Simulation summary

When LiHgI3 (space group Cmc21) is calculated with HSE06, the calculated electronic band gap is 2.71 eV.
We ran r²SCAN shifted to the HSE06 gap on MgGa2GeN4 (space group I-42m, tetragonal) and found that its long-wavelength limit of the optical refractive index n∞ is 2.18, its ε∞ is 4.75, its refractive index n (λ = 589 nm) is 2.24, its zero-frequency electronic birefringence Δn(0) is 0.016, its optical anisotropy Δn (589 nm) is 0.020 and its νd is 24.
When Sr2AgIn6 (space group P-3m1) is calculated with r²SCAN, the ΔEf is -0.40 eV/atom.
We ran r²SCAN+U on MgCr3(SO4)3(SeO4)3 (space group P1, triclinic) and found that its elastic modulus c45 is -1.6 GPa, its elastic modulus c46 is 1.4 GPa and its elastic modulus c56 is 7.5 GPa.
When Y4Rh2Zn5 (space group P2/m) is calculated with r²SCAN, the nearest-neighbour Zn–Zn distance is 2.59 angstrom, the NN Rh–Zn separation is 2.64 angstrom and the NN Y–Rh separation is 2.72 angstrom.
We ran r²SCAN on La3Mg7Ag4 (space group C2/m) and found that its imaginary part of the interband dielectric function at 0.5 eV is 96, its imaginary part of the interband dielectric function at 0.75 eV is 60, its imaginary part of the interband dielectric function at 1 eV is 45, its imaginary part of the interband dielectric function at 1.25 eV is 31, its imaginary part of the interband dielectric function at 1.5 eV is 23 and its imaginary part of the interband dielectric function at 2 eV is 13.
When Zr2VSe4 (space group C2/m, monoclinic) is calculated with r²SCAN, the Bader partial charge averaged over Zr sites is 1.77 e, the Bader partial charge averaged over V sites is 1.22 e and the Bader partial charge averaged over Se sites is -1.19 e.
When Pa6UN12 (space group R-3) is calculated with r²SCAN, the Bader partial charge averaged over Pa sites is 2.62 e, the Bader partial charge averaged over U sites is 2.56 e and the Bader partial charge averaged over N sites is -1.53 e.
When Rb2ICl (space group R-3m) is calculated with r²SCAN+rVV10, the electron occupation of the 4p subshell per rubidium atom is 6.0, the DOS-weighted average of E − E_VBM over occupied Rb 4p states is -9.43 eV, the electron occupation of the 5p subshell per iodine atom is 5.7, the DOS-weighted average of E − E_VBM over occupied I 5p states is -0.48 eV, the electron occupation of the 3p subshell per chlorine atom is 5.8 and the DOS-weighted average of E − E_VBM over occupied Cl 3p states is -1.54 eV.
We ran r²SCAN on La4Co3O9 (space group Pnma, orthorhombic) and found that its antiferromagnetic ordering temperature is 187 K, its molecular-field ordering temperature is 324 K, its paramagnetic Curie temperature θp is -241 K, its magnon band width is 70 meV and its maximum magnon velocity is 18 km/s.
We ran r²SCAN+rVV10 on Ba6TeSe4 (space group Cmcm) and found that its ΔEf is -2.08 eV/atom.
When Pb2As2S5 (space group P2_1, monoclinic) is calculated with r²SCAN, the calculated minimum vertical band gap in the presence of SOC is 1.68 eV. As measured, it has a band gap of 1.64 eV (polycrystal).
When Ba2Pt3Zn5 (space group Ibam) is calculated with r²SCAN, the hyperbolic window width is 0.00 eV and the average imaginary part of the interband relative permittivity (800–2500 nm) is 36.
When Nb2Co2Pd (space group P4/mbm) is calculated with r²SCAN (remark: metallic, and in good metals electrons carry most of the heat), the bulk modulus divided by modulus of rigidity is 2.09, the longitudinal sound velocity vL is 5.83 km/s, the speed of sound (transverse waves) is 3.15 km/s, the mean acoustic wave velocity is 3.52 km/s, the Debye temperature is 432 K and the minimum lattice thermal conductivity is 1.1 W/mK.
When SrAg4As2 (space group P4_2/mnm, tetragonal) is calculated with r²SCAN, the ΔEf is -0.40 eV/atom.
When Cu3GaAl2Se6 (space group C2) is calculated with r²SCAN shifted to the HSE06 gap, the calculated absorption onset relative to the band gap is 0.12 eV, the direct absorption onset at α = 10 μm⁻¹ is 2.89 eV, the α at 589 nm (direct transitions only) is 2.1 per μm and the ideal solar cell efficiency for a 0.5 μm thick absorber with direct absorption only is 21.3 %.